DFT results

[optB88-vdW//rev-vdW-DF2] adsorbed CF3C(O)CC(CF3)O on θ-CuAl2(101) with mixed Al/Cu termination (remark: the same calculation in rev-vdW-DF2 missed its lab check): E_f (vs. H2O(g), CH4(g), HF(g), H2(g)) = 7.66 eV
[HISS] As-vacancy defect near the Al2O3–In0.5Ga0.5As(001) (cation-terminated) interface, 4.9 Å into the In0.5Ga0.5As from interface 1, the upper cation-terminated (001) face of In0.5Ga0.5As against Al2O3, at a site bonded to 2 Ga + 2 In, Fermi level at the VBM of In0.5Ga0.5As, against grey As (remark: one site in one model; includes a wider rearrangement of the stack; not converged with the cell's size; not checked against measurements): formation energy, charge state 0 = 3.35 eV
[RPBE//rev-vdW-DF2] PtI adsorbed on Pt(111) (remark: the same calculation in rev-vdW-DF2 missed its lab check): formation energy w.r.t. Pt(s) + HI(g) + H2(g) = -0.36 eV
[HISS] N on O's site near the interface of Al2O3 on Al0.25Ga0.75N(0001), 2.9 Å into the amorphous Al2O3 from interface 2, the N face, (000-1), of Al0.25Ga0.75N against Al2O3, at a site bonded to 3 Al, Fermi level at the VBM of Al0.25Ga0.75N, against N2 molecules and O2 molecules (remark: one site in one model; includes a wider rearrangement of the stack; not converged with the cell's size; not checked against measurements): formation energy, charge state +3 = 2.05 eV
[rev-vdW-DF2] CH2OH on Mo(110) with 8.9 preadsorbed Cl atoms per nm², 1.12 nm² surface supercell (remark: this method missed its lab check on clean surfaces; the layer rearranges into a higher form than its reference, and a lower one may exist): energy of formation from CH4(g), H2O(g) and H2(g) = 2.18 eV, E_ads − E_ads(clean surface), positive if weaker = 1.70 eV
[RPBE//rev-vdW-DF2] CHC(O)O/Ir(100) adsorption system (remark: the same calculation in rev-vdW-DF2 missed its lab check): energy of formation from CH4(g), H2O(g) and H2(g) = 3.38 eV
[HISS] chlorine interstitial defect in a-Ga-Zn-O, Ga/Zn = 5/1, site where it sits as a chloride ion in charge state -1, Cl bonded to Zn at 2.35 Å and Ga at 2.52 Å, EF at the CBM, relative to ½Cl2 (remark: a learned potential made the glass; not checked against measurements; one site in one model; includes a lasting rearrangement of the glass): formation energy of the defect in the -1 charge state = -1.49 eV
[HISS] Si on C's site near the interface of nitrided SiO2 on the polar faces of 4H-SiC, 3.1 Å into the 4H-SiC from interface 2, the C face, (000-1), of 4H-SiC against nitrided SiO2, at a site bonded to 4 Si, Fermi level at the VBM of 4H-SiC, against Si and graphite (remark: one site in one model; includes a wider rearrangement of the stack; not converged with the cell's size; not checked against measurements): formation energy, charge state +4 = 1.43 eV, formation energy, charge state +3 = 1.89 eV
[r2SCAN] interstitial H near the interface of orthorhombic HfO2(100) on amorphous Al2O3, 3.5 Å into the amorphous Al2O3 from interface 1, bonded to 1 O at charge +1, bonded to 2 Al at charge -1, Fermi level at the VBM of orthorhombic HfO2, against H2 molecules (remark: one site in one model; not checked against measurements): formation energy, charge state 0 = 2.47 eV, formation energy, charge state -1 = 4.17 eV
[rev-vdW-DF2] NbCp adsorbed on Si-terminated NbSi2(10-12) precovered with 15.6 Si per nm², 1.53 nm² surface supercell (remark: this method missed its lab check on clean surfaces; the layer is metastable): formation energy w.r.t. Nb(s) + CH4(g) + H2(g) = 3.47 eV, E_ads − E_ads(clean surface), positive if weaker = 0.20 eV
[rev-vdW-DF2] CH2C(CH)N adsorbed on Al/Cu-terminated η2-CuAl(001) (axes b < c < a) (remark: this method missed its lab check; the surface itself rearranges): energy of formation from CH4(g), NH3(g) and H2(g) = 3.51 eV
[HISS] an O vacancy near the interface of Si2N2O on Si(001), 2.3 Å into the amorphous Si2N2O from interface 1, at a site bonded to 2 Si, Fermi level at the VBM of Si, against O2 molecules (remark: one site in one model; not checked against measurements): formation energy, charge state 0 = 5.67 eV
[optB88-vdW//rev-vdW-DF2] COH(ads) on NiAl(100) with Al termination (remark: the same calculation in rev-vdW-DF2 missed its lab check; some starts fell apart, so it may be short-lived): energy of formation from CH4(g), H2O(g) and H2(g) = 1.62 eV
[r2SCAN] a Ga vacancy near the interface of SiO2 on the polar faces of Al0.25Ga0.75N, 1.2 Å into the Al0.25Ga0.75N from interface 2, the N face, (000-1), of Al0.25Ga0.75N against SiO2, at a site bonded to 4 N, Fermi level at the VBM of Al0.25Ga0.75N, against α-Ga (remark: one site in one model; the defect moves or rebonds away from this site; includes a wider rearrangement of the stack; not converged with the cell's size; not checked against measurements): formation energy, charge state +3 = 2.84 eV
[r2SCAN] O vacancy close to the SiO2/Si0.5Ge0.5(001) interface, with unstrained Si0.5Ge0.5, 2-coordinate site (bonded to Si) in a-SiO2, 3.1 Å away from interface 1, electron chemical potential at the Si0.5Ge0.5 VBM, O2 molecules as reservoir (remark: one site in one model; not converged with the cell's size; not checked against measurements): formation energy, charge state +2 = 9.44 eV
[r2SCAN] interstitial Si near the interface of SiO2 on Si(001) (model 3), 2.3 Å into the amorphous SiO2 from interface 1, bonded to 2 O + 2 Si at charge +2, bonded to 3 Si at charge -2, Fermi level at the VBM of Si, against Si (remark: one site in one model; includes a wider rearrangement of the stack; the defect moves or rebonds away from this site; not converged with the cell's size; not checked against measurements): formation energy, charge state 0 = 0.35 eV